DFT results

With RPBE ΔSCF on r²SCAN+rVV10 geometries, we obtain for a surface Co atom (bonded to 9 Co, and to 2 O of the adsorbate; 0.2 Å above the adsorbate-free surface's top heavy atom) beside reacted H2O2 (split into 2 × OH (on Co)) on pristine Co(0001) (coverage 1.19 per nm²) (remark: its calibration, in a metal, may not carry over; other products may be lower; about the mean of a spin-split line) a Co 2p3/2 core-level binding energy (CLBE, Fermi-level reference, aligned to one measured peak) of 778.13 eV.

With r²SCAN ΔSCF on r²SCAN+rVV10 geometries, we obtain for a surface Co atom (bonded to 7 Si, and to Si of the adsorbate; 0.4 Å below the adsorbate-free surface's top heavy atom) beside intact adsorbed SiH2(NEt2)2 on pristine CoSi$_2$(111) terminated by a complete Si–Co–Si triple layer (coverage 0.91 per nm²) (remark: its lab check passed, but had no case like this; partly dissociated, with a bond stretched by over 18%; its calibration, in a metal, may not carry over; at best metastable, as a reacted form is lower) a Co 2p3/2 core-level binding energy (CLBE, Fermi-level reference, aligned to one measured peak) of 778.64 eV.